{"compound": "aqueous-phase conversion of [Pd(OH)₃(H₂O)]⁻ to [Pd(OH)₄]²⁻ with release of H⁺", "method": "ωB97M-V/SMD//B3LYP-D4 with 12 explicit outer waters plus a DLPNO-CCSD(T) correction found without them", "remark": "the same calculation in ωB97M-V/SMD missed its lab check; the method's mean absolute error on like measurements is 1.9 log units", "pK_a at 25 °C": 12.4}
{"compound": "octafluorocyclobutane adsorbed on fluorinated monoclinic HfO2(001), with 7.6 bridging F per nm²", "system": "coverage 0.95 per nm², intact", "method": "ωB97M-V//r²SCAN+rVV10", "remark": "not checked against measurements; one of several forms of this termination; the surface is metastable, as it has a lower form", "adsorption energy, defined as E(adsorbate/surface) − E(surface) − E(free adsorbate) [eV]": -0.62}